Simulation summary

| formula | symmetry | case | theory | remark | normal Hall coefficient at 295 K (low field along a, negative for n-type conduction) [×10⁻¹⁰ m³/C] | 295 K low-field ordinary Hall coefficient (B along c, electrons negative, holes positive) [×10⁻¹⁰ m³/C] | ordinary R$_{H}$ at 295 K (low-field limit, directional average, negative if electron-like) [×10⁻¹⁰ m³/C] |
|---|---|---|---|---|---|---|---|
| LaPd$_{2}$Al$_{3}$ | P6/mmm, no. 191 | r2SCAN structure | r²SCAN+SOC + Boltzmann transport with a constant mean free path | the same calculation in r2SCAN missed its lab check | 0.254 | 1.44 | 0.648 |